First-principles data

perovskite SrSnO$_{3}$ [Pnma, no. 62], (100) face, film 5.8 angstroms in thickness
functional: rigid-ion Morse (force field)
remark: doubtful
surface energy: 1.56 J m⁻²

HfPtSi$_{2}$ [Pmn2$_{1}$, no. 31], substitutional As on the Si site (AsSi) (next to 3 Hf, 4 Pt and 3 Si), substituted fraction x = 1/16
functional: PBEsol
ΔE$_{sub}$: 0.89 eV

Cd5HgSTe5 [P3m1], Sb substituting for Te (site 5 of 5), 1 in 15
functional: PBE
ΔE$_{sub}$: 1.55 eV

HfZrS4 [P-3m1], Cl substituting for S (site 2 of 4), 1 in 24
functional: PBE+D3(BJ)
unit-cell parameter a: 3.609 angstrom
lattice constant c: 23.00 angstrom
avg. dopant–NN distance (3 neighbors): 2.678 angstrom
change in average atomic volume: -0.106 %

GeTe, substitutional Ga on the Ge site (GaGe) in a sheet, dopant: Ga, 12.5%
functional: r2SCAN
remark: doubtful
workfunction: 4.17 eV

chalcopyrite CdSnAs$_{2}$ [I-42d, no. 122], (110) face, film 4.3 angstroms in thickness
functional: HSE06
E$_{vac}$ − E$_{VBM}$: 5.65 eV

NbMoS$_{4}$ [P-3m1, no. 164], substitutional As on the S site (AsS) (site 4 of 4), dopant: As, 4.17%
functional: r2SCAN+D3(BJ)
unit-cell parameter a: 3.261 angstrom
lattice constant c: 24.31 angstrom
avg. dopant–NN distance (3 neighbors): 2.534 angstrom
change in average atomic volume: 0.190 %

CuPt-ordered GaP$_{0.5}$As$_{0.5}$, substitutional Cd on the Ga site (CdGa) (next to 3 As and 1 P), substituted fraction x = 1/14
functional: PBE
ΔE$_{sub}$: 1.37 eV

NaCrSe$_{2}$ [R-3m, no. 166]
functional: HSEsol
computed E$_{g}$: 1.27 eV

rock-salt CdO, substitutional N on the O site (NO), substituted fraction x = 1/16
functional: PBE
unit-cell parameter a: 4.784 angstrom
avg. dopant–NN distance (6 neighbors): 2.375 angstrom
change in average atomic volume: 0.048 %

ordered Cd$_{0.4}$Zn$_{0.6}$S [Cm, no. 8], neutral interstitial Cd ($\mathrm{Cd_{i}}$), calculated in a cell of 30 atoms
functional: HSE06@PBE
computed largest gap near E$_{F}$: 1.445 eV
computed HOMO-LUMO energy gap ΔE$_{HL}$: 1.103 eV

Sc$_{2}$Al$_{3}$InN$_{6}$ [C2/m, no. 12]
functional: PBEsol
formation energy per atom: -1.15 eV/atom

PaSO [F-43m, no. 216]
functional: r2SCAN
computed E$_{g}$: 0.00 eV

TiTaGe$_{2}$Si$_{2}$ [F222, no. 22], (110) face, film 6.3 angstroms in thickness
functional: LDA
D(E) averaged from about 0.2 eV below to about 0.2 eV above E$_{F}$: 0.563 states/eV per atom

ordered WGe$_{0.75}$Si$_{1.25}$ [Amm2, no. 38], neutral W monovacancy (VW) (next to 6 Ge and 4 Si), pure-element reservoirs, 24-atom supercell
functional: BLYP
remark: doubtful: it includes the strain energy of another functional's geometry
defect formation energy: 1.30 eV

BiSb$_{3}$Se$_{2}$Te$_{4}$ [Pm, no. 6]
functional: LDA
remark: doubtful: it includes the strain energy of another functional's geometry
formation energy per atom: -0.17 eV/atom